Calculated properties

2H-AuAlO2 (P63/mmc) was studied in PBEsol, where its formation energy equals -1.9 eV per atom.

Within r²SCAN, KNaMgTe2 (I-4m2) is found to have a formation energy of -1.1 eV per atom.

TaRuIrCo (Pmmm) was studied in LAK, where its formation energy equals -0.3 eV per atom.

Within PET-OMat-S (machine-learned potential), ZrNbTi2N4 (Pmm2) is found to have a formation energy of -1.5 eV per atom.

Cs4IrO4 (C2/m) was studied in MACE-MPA-0 (machine-learned potential), where its formation energy equals -1.3 eV per atom.

Zr2ZnSi (P4/mmm) was studied in HSE06 (remark: doubtful: it includes the strain energy of another functional's geometry), where its formation energy equals -0.4 eV per atom.

Within LDA, BeOsSn (I4mm) is found to have a formation energy of 0.0 eV per atom.

When MgSiO3 (enstatite, Pbca) is measured, the formation enthalpy is -1545.6 kJ/mol (298 K, assessed for consistency with phase equilibria). Within PBEsol, MgSiO3 (Pm-3m) is found to have a formation energy of -2.5 eV per atom.